Within PBEsol, the (100) surface of Co2HfSi2 in I4/mmm (3.7 Å film) is found to have a mean distance to the nearest neighbour of 2.303 Å, a distance between the film's outermost nuclei of 2.496 Å and a shortest distance between two atoms of 2.207 Å.
The (100) surface of SrCa2F6 in I4/mmm, #139 (5.9 Å film) was studied in PBEsol, where its mean distance to the nearest neighbour equals 2.335 Å, its distance between the film's outermost nuclei equals 3.964 Å and its shortest distance between two atoms equals 2.250 Å.
The (11-20) surface of ZnCd2Se2Te in P3m1, #156 (6.6 Å film) was studied in r2SCAN, where its mean distance to the nearest neighbour equals 2.542 Å, its distance between the film's outermost nuclei equals 4.670 Å and its shortest distance between two atoms equals 2.379 Å.
Within PBEsol, the (11-20) surface of Al2CTe in R3m, #160 (3.6 Å film) is found to have a mean distance to the nearest neighbour of 2.064 Å, a distance between the film's outermost nuclei of 2.696 Å and a shortest distance between two atoms of 1.870 Å.
The (001) surface of PdSeS in P21/c, #14 (11.4 Å film) was studied in PBEsol, where its mean distance to the nearest neighbour equals 2.272 Å, its distance between the film's outermost nuclei equals 9.780 Å and its shortest distance between two atoms equals 2.071 Å.
The (11-20) surface of Al2NP in P3m1, #156 (5.2 Å film) was studied in LDA, where its mean distance to the nearest neighbour equals 1.954 Å, its distance between the film's outermost nuclei equals 4.291 Å and its shortest distance between two atoms equals 1.798 Å.
Within PBEsol, a slab cut parallel to the (10-10) plane of VP (vanadium phosphide) (about 8 Å thick, with S for the outermost P) is found to have a mean distance to the nearest neighbour of 2.321 Å, a height between the outermost atoms of 7.255 Å and a distance from a replaced site to the nearest atom of the rest of the film of 2.389 Å.
Within PBE, the (10-10) surface of TiMoN2 in P-3m1 (5.0 Å film) is found to have a mean distance to the nearest neighbour of 2.047 Å, a distance between the film's outermost nuclei of 3.687 Å and a shortest distance between two atoms of 1.964 Å.
The (100) surface of Hf2Zr3N5 in C2/m (13.9 Å film) was studied in PBEsol, where its mean distance to the nearest neighbour equals 2.167 Å, its distance between the film's outermost nuclei equals 12.53 Å and its shortest distance between two atoms equals 2.023 Å.
Within PBEsol, the (010) surface of ordered Cd0.25Zn0.75S in Amm2, #38 (9.3 Å film) is found to have a mean distance to the nearest neighbour of 2.244 Å, a distance between the film's outermost nuclei of 8.666 Å and a shortest distance between two atoms of 2.192 Å.
Within PBE, a slab cut parallel to the (100) plane of NbWO4 (about 11 Å thick ({110} on the underlying tetragonal axes), with S for the outermost O) is found to have a mean distance to the nearest neighbour of 2.047 Å, a height between the outermost atoms of 11.26 Å and a distance from a replaced site to the nearest atom of the rest of the film of 2.410 Å.
Within PBEsol, the (11-20) surface of Cs2GeCS in P-6m2, #187 (7.1 Å film) (remark: doubtful: the cells may differ in a second way, such as a distortion that only some of them made, so their differences needn't come from the stated change) is found to have a mean distance to the nearest neighbour of 2.760 Å, a distance between the film's outermost nuclei of 8.484 Å and a shortest distance between two atoms of 1.816 Å.
Within PBEsol, the (0001) surface of 4H hexagonal silver (7.0 Å film) is found to have a mean distance to the nearest neighbour of 2.846 Å, a distance between the film's outermost nuclei of 4.627 Å and a shortest distance between two atoms of 2.846 Å.
The (11-20) surface of δ-tungsten mononitride in P-6m2, #187 (10.0 Å film) was studied in PBE, where its mean distance to the nearest neighbour equals 2.152 Å, its distance between the film's outermost nuclei equals 8.459 Å and its shortest distance between two atoms equals 2.106 Å.
Within PBEsol, the (100) surface of In3AsSb2 in I-4m2, #119 (6.8 Å film) is found to have a mean distance to the nearest neighbour of 2.737 Å, a distance between the film's outermost nuclei of 5.184 Å and a shortest distance between two atoms of 2.638 Å.
Within PBEsol, the (001) surface of anatase iridium oxide in I41/amd, #141 (12.1 Å film) is found to have a mean distance to the nearest neighbour of 1.969 Å, a distance between the film's outermost nuclei of 10.09 Å and a shortest distance between two atoms of 1.956 Å.